crystal & case & functional & ΔE_sub [eV] \\
\hline
wurtzite-stannite Cu2CdSiS4 & Br_S center (site 2 of 3), sublattice concentration 1/16 & PBEsol & 1.81 \\